Simulation summary

HfO₂(1̄11) (monoclinic, clean surface), F atom (bonded to Xe, and to Hf of the surface) of intact adsorbed XeF2, coverage 0.76 × 10¹⁴ cm⁻² by r2SCAN ΔSCF on r2SCAN+rVV10 geometries (remark: its lab check passed, but had no case like this; at best metastable, as a reacted form is lower; less sure, as electrons probably drifted into a level that the hole pulls down) → F 1s binding energy (referenced to the vacuum level of the adsorbate-free surface, calibrated to one measured line) 690.89 eV